Simulation summary

baddeleyite-type HfO2, pair made of a Ti substitutional on Hf and a S substitutional on O (TiHf–SO), most favourable atomic arrangement for each defect charge by HSE06 (remark: the supercell may bias an open shell's anisotropy; not checked against measurements) => dE_f/dε_∥ ((001) biaxial strain, tension positive, charge state -1, EF = E_VBM) -210 meV/%, strain sensitivity of the charged-state formation energy at the VBM, q = -1, uniaxial tensile stress along [100], signed per unit tensile strain -57 meV/%
α-Al2O3 (R-3c), Re on Al's site, in its lowest form at each charge by HSE06 (remark: the supercell may bias an open shell's anisotropy; not checked against measurements) => dE_f/dε_∥ ((001) biaxial strain, tension positive, charge state -1, EF = E_VBM) -331 meV/%, dE_f/dε for uniaxial stress ∥ [100] (ε > 0 in tension, q = -1, EF = E_VBM, min. over orientations) -121 meV/%, max. dE_f/dε over orientations (uniaxial stress ∥ [100], tensile ε > 0, q = -1, EF = E_VBM) -111 meV/%
quartz (SiO2) (P3221), pair made of an interstitial Li atom and a Mg substitutional on Si (Li_i–Mg_Si), most favourable atomic arrangement for each defect charge by HSE06 (remark: the spin is unsure; the supercell may bias an open shell's anisotropy; not checked against measurements) => dE_f/dε_∥ ((001) biaxial strain, tension positive, charge state +1, EF = E_VBM) -90 meV/%, dE_f/dε for uniaxial stress ∥ [100] (ε > 0 in tension, q = +1, EF = E_VBM, min. over orientations) -66 meV/%, max. dE_f/dε over orientations (uniaxial stress ∥ [100], tensile ε > 0, q = +1, EF = E_VBM) 1 meV/%